Simulation summary

BeCdSSe (R3m) by DFT (r2SCAN) -> reciprocal of the direction-averaged inverse hole effective mass 0.410 m0
MgZnCl2 (C2/m, monoclinic) by hybrid DFT (HSE06) -> average volume per atom 30 Å3/atom
Ba2AuO2Br (R-3m, rhombohedral) by DFT (r2SCAN) -> total (electronic + ionic) dielectric constant 8
ScIn2AlN4 (Cmmm) by B1WC -> calculated energy band gap 2.1 eV
BaCaZn2Sn2 (P-3m1) by PET-OMat-S (machine-learned potential) -> bulk modulus B_0 36 GPa
AgCu6Ge (P-6m2, hexagonal) by DFT (PBEsol) -> average volume per atom 12 Å3/atom
WFeCoSi (F-43m, cubic), on the lattice of NbFeCoSi by hybrid DFT (HSE06) (remark: without LO-TO splitting) -> maximum zone-center phonon frequency (no LO-TO splitting) 279 1/cm
Ru2CoNi2 (C2/m) by PBEsol+SOC -> net magnetic moment μ 0.5 Bohr magnetons per atom